Calculated properties

Q: What does r2SCAN+rVV10 give for SiH2I2 adsorbed on the clean Rh(111) surface (coverage 1.01 per nm², reacted: split into SiH (on Rh), H (on Rh) and 2 × I (on Rh), 1 Si-H and 2 I-Si bonds opened)?
A: The shortest adsorbate–surface I–Rh distance is 2.64 angstrom, the shortest adsorbate–surface Si–Rh distance is 2.27 angstrom and the shortest adsorbate–surface H–Rh distance is 1.78 angstrom.

Task: estimate the rev-vdW-DF2 result for I_ad on the Al/Rh-terminated (110) facet of RhAl.
Answer: shortest I-Rh distance (adsorbate I, surface Rh) 2.79 angstrom and shortest I-Al distance (adsorbate I, surface Al) 2.96 angstrom